With r2SCAN + dilute-defect thermodynamics, we obtain for a tungsten vacancy (V_W) in Si2W (#139) (remark: this method missed its lab check on diffusion in compounds; may not be converged with the cell's size) an apparent activation energy of defect formation at 300 °C in the perfectly stoichiometric compound of 2.01 eV, an Arrhenius formation energy at 300 °C in Si-rich material (0.2 at.% excess Si) of 0.00 eV and an Arrhenius formation energy at 300 °C in W-rich material (0.2 at.% excess W) of 5.50 eV.